Calculated properties

formula; space group; case; functional; remark; result
monoclinic La4N2Se3; C2/c, No. 15; Br dopant on a Se site, 8f (0.12, 0.13, 0.54), growth conditions giving the lowest defect formation energy; r2SCAN+rVV10 with HSE06 band edges; further charges may be stable; formation energy with the Fermi level at midgap -0.93 eV
Ti5AuSb3; P63/mcm; -; r2SCAN; -; "zz component of the Au electric-field-gradient tensor in its principal axis system -6.22 ×10²¹ V/m²; asymmetry parameter η of the Au EFG tensor 0.00; absolute value of eQV_zz/h at the gold nucleus 82.2 MHz; max. NQR freq. (Au) 41.1 MHz; asymmetry parameter η of the Sb EFG tensor 0.05"
monoclinic CaIrO4; P2_1, No. 4; -; r2SCAN; -; modulus of the Ir atomic spin moment with SO coupling 0.73 Bohr magnetons
Mg4AuIn3; P4/mmm; 197Au Mössbauer spectrum; r2SCAN; -; "electric quadrupole splitting at the gold nucleus 0.89 mm/s; zz component of the Au electric-field-gradient tensor in its principal axis system 8.36 ×10²¹ V/m²; asymmetry parameter η of the Au EFG tensor 0.00"
rhombohedral Ba4As2Cl; R-3m, No. 166; -; r2SCAN+rVV10; -; magnetic moment per atom 0.00 Bohr magnetons per atom
Fd-3m C(110)/F-43m InAs(110) junction; -; -; r2SCAN+rVV10; -; "ideal work of separation (W_sep) 2.02 J/m2; interface dipole (ID) 1.68 eV"
tetragonal Fe2CoSi; P4mm, No. 99; -; r2SCAN with spin–orbit coupling; -; "cobalt orbital moment m_orb for S ∥ c 0.038 Bohr magnetons; orbital moment of Co for a-axis magnetisation 0.039 Bohr magnetons"
tetragonal ScNiRh4In2; P4/mmm, No. 123; -; r2SCAN with spin–orbit coupling; -; "MCA constant 0.59 MJ/m³; magnetocrystalline energy 0.45 meV per magnetic atom"
tetragonal Cs2MnBr4Cl2; I4/mmm, No. 139; -; r2SCAN with spin–orbit coupling; -; "MCA constant 0.46 MJ/m³; magnetocrystalline energy 0.81 meV per magnetic atom"
orthorhombic Cr2ZrSbO8; Cmmm, No. 65; -; HSE06; -; theoretical VBM–CBM gap 0.52 eV
Ruddlesden–Popper Sr3Ir2O7; I4/mmm, No. 139; -; r2SCAN; -; modulus of the Ir atomic spin moment with SO coupling 0.24 Bohr magnetons
MgTe; R3m; -; r2SCAN+rVV10; -; "one-dimensional rms displacement of Mg atoms at 298 K 0.145 Å; one-dimensional rms displacement of Te atoms at 298 K 0.134 Å"